Simulation summary

Crystal & Symmetry & System & Functional & Remark & ⁹¹Zr Fermi contact term A_iso [MHz] \\
\hline
ordered Hf0.5Zr0.5O2 & Pc, monoclinic & zirconium vacancy defect (VZr), polar orthorhombic phase, Hf and Zr in alternate (001) planes, charge -3, spin 1/2, about C1 symmetry, nucleus: Zr with 7 O at 2.01 to 2.28 Å, 2.13 Å from the atom with the most spin & r2SCAN on HSE06 geometries & this charge is never the stable one; the isotropic part is numerically unsure by about 3 MHz; the isotropic part lacks core polarization; in a test radical the isotropic part was over 25% off the all-electron value & 9.88 \\
monoclinic ZrO2 & P21/c, monoclinic & lanthanum at the zirconium position (LaZr), charge +2, spin 3/2, about C1 symmetry, nucleus: Zr with 7 O at 2.01 to 2.35 Å, 6.66 Å from the atom with the most spin & DD-PBE0 on HSE06 geometries & a lower, rearranged state exists; the isotropic part is numerically unsure by about 3 MHz; the isotropic part lacks core polarization & 4.54 \\